Computed values

DFT-r2SCAN gives Fe2Pt in Fd-3m an interband ε$_2$ at 3 eV of 22 and an interband ε$_2$ at 5 eV of 7.5. DFT-r2SCAN gives tetragonal Nb$_5$VRu$_2$ in No. 139 an interband ε$_2$ at 3 eV of 20 and an interband ε$_2$ at 5 eV of 16. DFT-r2SCAN predicts that La2Au4Al3Si in P-4m2 has an interband ε$_2$ at 0.5 eV of 57, an interband ε$_2$ at 0.75 eV of 31, an interband ε$_2$ at 1 eV of 27, an interband ε$_2$ at 1.25 eV of 19, an interband ε$_2$ at 1.5 eV of 17 and an interband ε$_2$ at 2 eV of 17. DFT-r2SCAN gives tetragonal Hf$_6$ZnAl in No. 123 an interband ε$_2$ at 0.5 eV of 70, an interband ε$_2$ at 0.75 eV of 51, an interband ε$_2$ at 1 eV of 53, an interband ε$_2$ at 1.25 eV of 48, an interband ε$_2$ at 1.5 eV of 34 and an interband ε$_2$ at 2 eV of 25. DFT-r2SCAN predicts that hexagonal Ca$_3$PdGa$_3$Sn$_2$ in No. 189 has an interband ε$_2$ at 3 eV of 12 and an interband ε$_2$ at 5 eV of 5.5. DFT-r2SCAN predicts that orthorhombic Nb$_2$BC in No. 63 has an interband ε$_2$ at 0.5 eV of 50, an interband ε$_2$ at 0.75 eV of 30, an interband ε$_2$ at 1 eV of 23, an interband ε$_2$ at 1.25 eV of 15, an interband ε$_2$ at 1.5 eV of 15 and an interband ε$_2$ at 2 eV of 21. DFT-r2SCAN predicts that NbNi2Ir in Pmmn has an interband ε$_2$ at 0.5 eV of 82, an interband ε$_2$ at 0.75 eV of 58, an interband ε$_2$ at 1 eV of 48, an interband ε$_2$ at 1.25 eV of 48, an interband ε$_2$ at 1.5 eV of 45 and an interband ε$_2$ at 2 eV of 34. DFT-r2SCAN gives Ba2Pd2Ag in Immm an interband ε$_2$ at 0.5 eV of 20, an interband ε$_2$ at 0.75 eV of 27, an interband ε$_2$ at 1 eV of 22, an interband ε$_2$ at 1.25 eV of 13, an interband ε$_2$ at 1.5 eV of 11 and an interband ε$_2$ at 2 eV of 13. DFT-r2SCAN gives monoclinic Ag$_2$NiO$_2$ in No. 12 an interband ε$_2$ at 0.5 eV of 27, an interband ε$_2$ at 0.75 eV of 21, an interband ε$_2$ at 1 eV of 16, an interband ε$_2$ at 1.25 eV of 10, an interband ε$_2$ at 1.5 eV of 8.6 and an interband ε$_2$ at 2 eV of 8.5. DFT-r2SCAN predicts that cubic Ba$_2$Au$_6$ZnSi in No. 225 has an interband ε$_2$ at 0.5 eV of 45, an interband ε$_2$ at 0.75 eV of 58, an interband ε$_2$ at 1 eV of 25, an interband ε$_2$ at 1.25 eV of 11, an interband ε$_2$ at 1.5 eV of 6.9 and an interband ε$_2$ at 2 eV of 5.1. DFT-r2SCAN predicts that orthorhombic La$_6$NiZn$_5$ in No. 71 has an interband ε$_2$ at 3 eV of 9.2 and an interband ε$_2$ at 5 eV of 6.9. DFT-r2SCAN predicts that cubic Cu$_2$TiGa in No. 225 has an interband ε$_2$ at 3 eV of 10 and an interband ε$_2$ at 5 eV of 9.5. DFT-r2SCAN predicts that hexagonal HfZrAu$_2$Ga$_2$ in No. 187 has an interband ε$_2$ at 0.5 eV of 0.39, an interband ε$_2$ at 0.75 eV of 12, an interband ε$_2$ at 1 eV of 29, an interband ε$_2$ at 1.25 eV of 21, an interband ε$_2$ at 1.5 eV of 20 and an interband ε$_2$ at 2 eV of 26. DFT-r2SCAN gives ZrTaCu in P4/nmm an interband ε$_2$ at 3 eV of 18 and an interband ε$_2$ at 5 eV of 12. DFT-r2SCAN gives rhombohedral KLi$_2$Ga$_2$Ge$_2$ in No. 166 an interband ε$_2$ at 3 eV of 14 and an interband ε$_2$ at 5 eV of 7.6. DFT-r2SCAN gives MgNi2Ga2 in P4/mbm an interband ε$_2$ at 3 eV of 9.9 and an interband ε$_2$ at 5 eV of 12.